First-principles data

Mg2CdSb2 [P-4m2]
functional: DFT (r2SCAN)
formation enthalpy: -0.32 eV per atom

NiBi2 [Cmcm]
functional: r2SCAN+rVV10
formation enthalpy: 0.07 eV per atom

LiBPO4F [Cc]
functional: an optimally tuned hybrid
calculated bandgap: 10.96 eV

Na2ZnSiO4 (sodium zinc orthosilicate) [Pc]
functional: hybrid DFT (HSE06)
formation enthalpy: -2.23 eV per atom